Calculated properties

r²SCAN+rVV10 gives Fm-3m Pt(110) on P212121 Ag2GeO3(001) a shortest interatomic distance across the interface of 2.00 angstrom and a dipole potential step across the interface of -0.755 eV.

r²SCAN+rVV10 gives MoO2(100) (P42/mnm) grown on CaZrO3(001) (Pnma) a shortest interatomic distance across the interface of 1.81 angstrom and a dipole potential step across the interface of 2.00 eV.